Calculated properties

At the RPBE ΔSCF on r²SCAN+rVV10 geometries level, a C atom (in C12H9Co2O6; bonded to O and Co, and to Pt of the surface; one of 4 alike) of reacted dicobalt hexacarbonyl tert-butylacetylene (split into C12H9Co2O6 (on Pt) and H (on Pt)) on pristine platinum (111) substrate (surface coverage 0.94 nm⁻²) (remark: not checked against measurements; other products may be lower) shows a core-level C 1s binding-energy shift (relative to C bonded to O and Co in gaseous CCTBA, a mean over 6 such atoms, after adding the adsorbate-free surface's work function) of -1.79 eV.
According to r²SCAN+rVV10, an F atom (bonded to C; one of 7 alike) of intact adsorbed octafluorocyclobutane on bare, unpassivated (101) surface of the anatase polymorph of TiO2 (surface coverage 0.86 nm⁻²) has a length of the F–C bond of 1.33 Å and a height above the topmost non-hydrogen atom of the adsorbate-free surface of 4.9 Å.
According to r²SCAN (VASP), Zn replacing Au at the coherent twin interface with (111) twin plane in cubic Au (gold) in Fm-3m, cubic (remark: this method missed its lab check) has a change in fault energy per 1% of sites, estimated for a dilute random solid solution of -0.9 mJ/m².
According to ωB97M-V/SMD//B3LYP-D4 with 12 explicit outer waters and a learned potential's vibrations, the aqueous conversion of [Si(C3H2O4)2(OH)2]²⁻ (octahedral, singlet, ligand bound by 4 carboxyl O) to [Si(C3H2O4)2(OH)2]²⁻ (trigonal bipyramidal, singlet, ligand bound by 3 carboxyl O) (ligand, in any protonation state: malonate) (remark: not checked against measurements; unsure by about 10 kJ/mol) has a standard Gibbs free energy change at 25 °C of 15.0 kJ/mol.
According to r²SCAN+rVV10 with HSE06 band edges, P substituting for Mg (P(Mg)) in cubic Mg3CdTe4 in P-43m, cubic (chemically ordered alloy, elemental reservoirs (Δμ_i = 0 for all species)) (remark: not checked against measurements) has a formation energy for E_F in the middle of the band gap of 4.12 eV and a most stable charge state with the Fermi level at midgap of 1 e.
At the HSE06 level, a complex of a substitutional In impurity and a Co interstitial defect (In(Si)–Co(i)) in c-elemental silicon (q = 0, S = 1, approx. C3v) shows a total cobalt spin population of 1.81 electrons, a total indium spin population of 0.04 electrons and a total silicon spin population of 0.15 electrons.
According to r²SCAN, Pd migration along the coincidence-lattice interface of Cu(111) with Si-terminated 3C-SiC(111) (13:9 supercell match, relative rotation 13.9°, with the strain (-1.4% and -1.4%) applied to SiC) (remark: this method missed its lab check; an idealized interface) has a segregation energy referenced to the solute's lowest-energy site in bulk Cu (negative values favor segregation) of -0.26 eV.
At the G0W0@ωB97X-D3(BJ)//ωB97X-D3(BJ) level, gaseous FeI2(CO)4 (name: tetracarbonyldiiodoiron) (remark: not checked against measurements) shows a binding energy of occupied level 13 counted down from the HOMO, degenerate levels counted once of 20.5 eV, a binding energy of occupied level 14 counted down from the HOMO, degenerate levels counted once of 21.2 eV and a binding energy of occupied level 15 counted down from the HOMO, degenerate levels counted once of 36.3 eV.
According to HSE06, F interstitial in 1:3:2 (In:Ga:Zn) amorphous In-Ga-Zn oxide (mean over 5 sites with 1 Ga + 1 Zn around the defect's anion) (remark: a learned potential made the glass; not checked against measurements; a lower hop is often missed; one hop doesn't show how mobile it is) has a minimum hopping barrier E_b of F in charge state -1 of 1.26 eV.
At the ωB97M-V/SMD//B3LYP-D4 level, the 1st TS of Ge-O scission in GeO2 wet etching (etchant HF, water solvent, cluster model Ge(OH)3-OGe(OH)3) (no further explicit waters, etchant at 1 mol/L, associative path; at this point: Ge-F forms and H transfer) shows a WBI(Ge–O_leaving) of 0.85, an IAO atomic charge at the Ge centre of 1.81 e, an IAO-derived partial atomic charge on the O being displaced of -0.92 e and a Wiberg bond order of the Ge–F bond being formed of 0.09.
At the GGA-PBEsol level, hexagonal Co (cobalt metal) in P6_3/mmc, hexagonal (pure shear stress on the (11-22) plane in the [11-2-3] direction) shows a volume strain ε_V under 1.4% applied shear strain of 0.0 %, a volume strain ε_V under 3.5% applied shear strain of 0.1 %, a volume strain ε_V under 7% applied shear strain of 0.3 %, a volume strain ε_V under 8.8% applied shear strain of 0.5 %, a volume strain ε_V under 10.5% applied shear strain of 0.7 % and a volume strain ε_V under 11.2% applied shear strain of 0.8 %.
According to r²SCAN, a Ni interstitial defect (Ni(i)) in 4H-carborundum (4H, defect charge +1, N_unpaired = 1) (remark: rough, as its electronic state depends on the k-points) has a 4th to 5th shortest Ni–Si interatomic distance of 2.34 Å, a bond-stretching force constant k between Ni and its 4th through 5th closest Si atoms of 4.0 eV/Å², a d(Ni–Si) for the 6th nearest Si atom of 2.36 Å and a k_stretch(Ni–Si) for the 6th nearest Si of 3.9 eV/Å².
According to HSE06 on r²SCAN geometries, an O atom (bonded to 2 In and 1 Ga; 2.26 Å from the defect) at an O vacancy (charge +2; the missing O was bonded to 1 In, 1 Ga and 2 Zn; nearest metals Zn at 2.1 Å, Zn at 2.3 Å, In at 2.4 Å, Ga at 2.4 Å and Zn at 3.3 Å) in amorphous multicomponent oxide with In, Ga and Zn cations in a mole ratio of 2:1:3 (remark: such values missed their lab check; a learned potential made the glass) has a ¹⁷O quadrupole coupling C_Q (eQV_zz/h) of 3.88 MHz.
According to r²SCAN, interstitial O near the HfO2/GaN(0001) interface (1.0 Å into the amorphous HfO2 from interface 1, the Ga face, (0001), of GaN against HfO2, bonded to 2 Ga + 1 N at charge +2, bonded to 1 Ga + 2 Hf at charge -2, Fermi level at the VBM of GaN, against O2 molecules) (remark: one site in one model; the defect moves or rebonds away from this site; not checked against measurements) has a defect formation energy in charge state 0 of 0.59 eV.
At the HSE06 + one-dimensional multiphonon theory level, interstitial O in wurtzite AlN in P63mc (net spin 0 μB at charge 0 and 1 μB at charge -1) (remark: one charge is never the lowest (negative U); the carrier changes its orbital on the way; one vibration describes it poorly; from an extrapolated curve; such values missed their lab check badly, and real capture can be far faster) shows a direct multiphonon electron capture cross-section at 300 K, charge state 0 of 2.5e-24 cm², a direct multiphonon electron capture cross-section at 450 K, charge state 0 of 3.4e-22 cm² and a nonradiative electron capture coefficient at 300 K, direct multiphonon emission, for a center initially in charge state 0 of 5.3e-17 cm³/s.
At the r²SCAN level, an O atom (bonded to 2 In and 1 Ga; 3.06 Å from the defect) at an O vacancy holding one H (charge -1; as H on metal; the missing O was bonded to 4 In; nearest metals In at 2.0 Å, In at 2.1 Å, In at 2.3 Å, In at 2.4 Å and In at 3.8 Å) in amorphous indium-gallium oxide (1:1 In:Ga) (remark: such values missed their lab check; a learned potential made the glass; it may ionize in a larger cell; metals trap two of the electrons, and in HSE06 such forms are almost never as stable as charge +1) shows a ¹⁷O quadrupole coupling C_Q (eQV_zz/h) of 4.83 MHz and a η (EFG) of 0.72.
According to DD-r²SCAN, Pd substituting for Ti (Pd(Ti)) in antiferrodistortive strontium titanium trioxide (total magnetic moment 1 μB for q = -1 and 2 μB for q = -2) (remark: depends on the cell's size; may include a distortion of the host itself) has a (-1/-2) CTL above the VBM of 2.35 eV and a (-1/-2) CTL below the CBM of 1.40 eV.
According to G0W0@ωB97X-D3(BJ)//ωB97X-D3(BJ), gaseous acnac (name: the neutral radical of the 4-methylamino-3-penten-2-onato ligand) (remark: not checked against measurements) has a binding energy of occupied level 13 counted down from the HOMO, degenerate levels counted once of 14.7 eV, a binding energy of occupied level 14 counted down from the HOMO, degenerate levels counted once of 15.0 eV, a binding energy of occupied level 15 counted down from the HOMO, degenerate levels counted once of 15.3 eV, a binding energy of occupied level 16 counted down from the HOMO, degenerate levels counted once of 15.7 eV, a binding energy of occupied level 17 counted down from the HOMO, degenerate levels counted once of 15.9 eV and a binding energy of occupied level 18 counted down from the HOMO, degenerate levels counted once of 16.6 eV.
According to ωB97X-D3(BJ), the gas-phase ligand swap Nb(N(CH3)2)5 + SiH2Cl2 → Nb(N(CH3)2)4Cl + SiH2ClN(CH3)2 has a S(products) − S(reactants) at 298 K and 1 bar of 46.8 J/(mol K) and a ZPE contribution to the enthalpy of reaction of -0.1 kJ/mol.
According to binary-encounter-Bethe (BEB) theory on Hartree-Fock orbitals with an ωB97M-V threshold, gaseous AsH2(iPr) (name: isopropylarsine) (remark: this method missed its lab check) has a maximum total electron-impact ionization cross section of 12.8 Å².
At the DD-PBE0 on HSE06 geometries level, Os substituting for Mg (Os(Mg)) in periclase (magnesium monoxide) (charge +2, spin 1, about D4h symmetry, nucleus: O with 6 Mg at 2.09 to 2.13 Å, 3.62 Å from the atom with the most spin, mean of 8 alike) shows a ¹⁷O hyperfine coupling (A_xx + A_yy + A_zz)/3 of -0.09 MHz, a ¹⁷O anisotropic HFCC A_aniso (A∥ = A_iso + 2A_aniso) of -0.17 MHz, a ¹⁷O quadrupolar coupling constant C_Q of 0.07 MHz and a ∫(ρ↑ − ρ↓) dV over the atom's Voronoi cell of 0.000 electrons.
According to HSE06, V_Si near the interface of ZrO2/SiO2 on Si(001) (in Si, d = 7.2 Å from interface 1 (top Si(001) face/SiO2), site CN = 4 (Si)) (remark: one site in one model; a nearby site is lower; a lower state of another sort isn't counted; the defect moves or rebonds away from this site; not converged with the cell's size; this method missed its lab check) has an effective correlation energy U_eff at charge state -1 of 0.42 eV.
According to r²SCAN on r²SCAN+rVV10 geometries, the reaction Zn-O + HCl → Zn-Cl + H-O of one molecule with one Zn-O bond in Zn2SiO4 in the amorphous state (for a single typical 1.95 Å bond, target Zn 4-fold coordinated by O, leaving O attached to 1 Si and 2 Zn at 109° and 135° to the bond) (remark: the same calculation in r2SCAN+rVV10 missed its lab check on reaction energies; a learned potential made the glass; other bonds change too; the search is unsure in glasses with a metal; the molecule falls apart with no barrier) has an energy of reaction from the separated gas molecule and glass, negative when energetically favored of 1.10 eV.
According to r²SCAN, an O atom (bonded to 3 Ga; 3.50 Å from the defect) at interstitial H (charge -1; as a hydroxyl; nearest metals Ga at 2.4 Å, Ga at 2.5 Å, Ga at 2.7 Å, Ga at 2.9 Å and Ga at 3.2 Å) in Ga2O3 in the amorphous state (remark: such values missed their lab check; a learned potential made the glass; metals trap two of the electrons; includes a lasting rearrangement of the glass) has a ¹⁷O quadrupole coupling C_Q (eQV_zz/h) of 5.80 MHz and a η (EFG) of 0.35.
At the transition-state theory on r²SCAN+rVV10 level, the reaction Si-N + HBr → Si-Br + H-N of one molecule with one Si-N bond in SiOCN (amorphous, 11 at% H, model formula Si40O40N18C10H14) (one site chosen for a low TS energy: bond length 1.69 Å, Si under attack bound to 2 O and 2 N, departing N bound to 1 H and 2 Si at 117° and 135° from the bond) (remark: not checked against measurements; the glass is a bond-switching model; the highest of 2 saddles; the attacked bond doesn't fully break; no tunnelling or back reaction) shows a log10 prefactor (s⁻¹, incl. ZPE term, 900 °C) of 11.2.
According to r²SCAN, Au on Si's site near the interface of pseudomorphic Si0.75Ge0.25 on Si(001) (2.0 Å into the Si from interface 1, at a site bonded to 4 Si) (remark: one site in one model; shallow levels aren't counted) has a stable charge state q at E_F = E_V (Si0.75Ge0.25) of 0.00 e and a favored charge state under n-type-limit conditions, E_F = E_C of Si0.75Ge0.25 of -1 e.
According to r²SCAN, hexagonal Re (rhenium) in P6_3/mmc, hexagonal (pure shear stress on the (0001) plane in the [2-1-10] direction) (remark: in r2SCAN the structure is unstable, or nearly so, even before it's strained) has a volume strain ε_V under 1.4% applied shear strain of 0.0 %, a volume strain ε_V under 3.5% applied shear strain of 0.1 %, a volume strain ε_V under 7% applied shear strain of 0.3 %, a volume strain ε_V under 10.5% applied shear strain of 0.5 %, a volume strain ε_V under 12.2% applied shear strain of 0.7 % and a volume strain ε_V under 13% applied shear strain of 0.7 %.
According to optB86b-vdW on r²SCAN geometries, vacancy-mediated Os diffusion in hexagonal V2AlC (vanadium aluminium carbide) in P6_3/mmc, hexagonal (Al-site substitutional–vacancy pair, vacancy also on the Al site) (remark: not checked against measurements) has a vacancy–solute binding energy, positive for attraction of -0.02 eV.
According to TASK on r²SCAN geometries, ZnTe (F-43m) with Br on 6.25% of the Te sites (1.1×10²¹ cm⁻³) (periodic array of neutral dopants, at the undoped r2SCAN+rVV10 lattice, no spin-orbit coupling) (remark: the same calculation in HSE06 missed its lab check) has an optical bandgap increase with E_F raised rigidly in the undoped host bands to give the same electron count of 0.683 eV, an electron optical mass (pristine host, rigid-band model, same carrier concentration) of 0.304 mₑ and an unscreened plasma energy E_p for an equal density of conduction electrons in the frozen band structure of the undoped crystal of 2.25 eV.
According to ωB97M-V/SMD//B3LYP-D4, the reaction of HF with Ga(OH)2(H2O)–PH2 (model compound for GaP) that cleaves the Ga–P linkage in aqueous solution (3 more waters included explicitly, 1 mol dm⁻³ etchant, proceeds directly with no adduct) (remark: this method missed its lab check; includes the metal's uptake of water; the metal may hold too few waters) has a ΔG(separated reactants → reactant complex) at 25 °C of -11.1 kJ/mol, a relative Gibbs free energy of transition state 1 (H transfer, 25 °C, separated reactants = 0) of 43.5 kJ/mol, a G(intermediate) − G(separated reactants) at 25 °C (bond intact, no new metal-bound group other than water) of 7.6 kJ/mol, a Gibbs energy of the second transition state relative to the separated reactants (Ga-F forms, Ga-P breaks and H transfer, 25 °C) of 34.7 kJ/mol and a relative Gibbs energy of the post-reaction complex (25 °C, separated reactants as zero) of -30.6 kJ/mol.
At the harmonic transition-state theory on rev-vdW-DF2 level, CH3CH(CH3)OH* dissociation to CH3C(CH3)OH* and H* on the Rh(111) surface with 1.9 preadsorbed EtCp ligands per nm² (1.57 nm² surface supercell) (remark: this method missed its lab check on clean surfaces' barriers; any barrier to entering the layer is left out; may be too fast, as any rise to the separated fragments isn't counted) shows a log10(s_r) at 300 °C, with s_r the reactive sticking coefficient without blocking by the layer of -3.5.
According to DD-RSH-CAM, Ni substituting for Mg (Ni(Mg)) in cubic MgZn3Se4 in P-43m, cubic (alloy with an ordered atomic arrangement) (remark: this method missed its lab check) has an only stable charge state of 0.00 e.